## SiO2 of zeolite framework type ATO at a temperature of 315 K and a pressure of 4 bar, binary CF4/N2, feed y_CF4 = 10%, p_des = 0.02 bar
r2SCAN-D4 results
working capacity ΔN: 0.539 mmol/g